gaseous Zn(EtCp)2, name: bis(ethylcyclopentadienyl)zinc; G0W0@ωB97X-D3(BJ)//ωB97X-D3(BJ) (remark: not checked against measurements); binding energy of the occupied level numbered 20 from the HOMO, degenerate sets counted once 17.0 eV; binding energy of the occupied level numbered 21 from the HOMO, degenerate sets counted once 17.1 eV; binding energy of the occupied level numbered 22 from the HOMO, degenerate sets counted once 17.5 eV; binding energy of the occupied level numbered 23 from the HOMO, degenerate sets counted once 17.8 eV; binding energy of the occupied level numbered 24 from the HOMO, degenerate sets counted once 18.0 eV; binding energy of the occupied level numbered 25 from the HOMO, degenerate sets counted once 20.2 eV